Calculated properties

r2SCAN predicts that Tl2MgF4 (I4/mmm) has a computed smallest direct gap of 4.04 eV and a computed band-gap energy (incl. SOC) of 3.82 eV.
HSE06 gives AlBaF7Zn (P2_1/c) a computed smallest direct gap of 8.23 eV and a computed band-gap energy (incl. SOC) of 8.23 eV.
r2SCAN gives Bi2F8Pb (C2/m) a computed smallest direct gap of 4.93 eV and a computed band-gap energy (incl. SOC) of 4.04 eV.
HSE06 predicts that Sm4GaSbS9 (Aea2) (remark: 4f levels left out) has a computed smallest direct gap of 3.13 eV, a computed band-gap energy (incl. SOC) of 3.03 eV and a computed direct gap Eg,dir with spin-orbit coupling included of 3.07 eV. Experiment gives it an optical gap of 2.23 eV (orthorhombic).
r2SCAN+rVV10 predicts that CdH6I2N2 (C2/m) has a computed smallest direct gap of 3.34 eV and a computed band-gap energy (incl. SOC) of 3.21 eV.
HSE06 gives AgBiS2 (I4_1/amd) a computed smallest direct gap of 0.87 eV and a computed band-gap energy (incl. SOC) of 0.00 eV. When AgBiS2 (phase not stated) is measured, the optical gap is 0.9 eV (reflectivity).
HSE06 predicts that C32H26CuN8O10 (P-1) has a computed smallest direct gap of 3.80 eV.
GW (G0W0 from HSE06) predicts that HfO4W (Cmmm) has a computed smallest direct gap of 1.56 eV, a spectral weight of the quasiparticle peak at the VBM of 0.78 and a quasi-particle pole strength at the conduction band bottom of 0.79.